Computed values

monoclinic ZrO2, O_i defect, charge +1, spin 1/2, about C1 symmetry, nucleus: Zr with 7 O at 2.07 to 2.27 Å, 3.25 Å from the atom with the most spin by HSE06 (remark: this charge is never the stable one) → quadrupole coupling eQVzz/h of ⁹¹Zr -14.6 MHz, field-gradient asymmetry η 0.58, net spin on the atom (in its Voronoi cell) -0.003 electrons, net s spin on the atom (in its PAW sphere) -0.001 electrons, net d spin on the atom (in its PAW sphere) -0.002 electrons
ZrHfO4 (space group Pc), nearest-neighbor v_O–v_O pair, polar orthorhombic phase, Hf and Zr in alternate (001) planes, charge -1, spin 1/2, on the O site with 2 Hf and 2 Zr at a mean 2.19 Å and the O site with 2 Hf and 2 Zr at a mean 2.19 Å, about C1 symmetry, nucleus: Zr with 6 O at 2.09 to 2.33 Å, 3.44 Å from the atom with the most spin by PBEsol on HSE06 geometries (remark: not checked against measurements; this charge is never the stable one) → quadrupole coupling eQVzz/h of ⁹¹Zr -20.2 MHz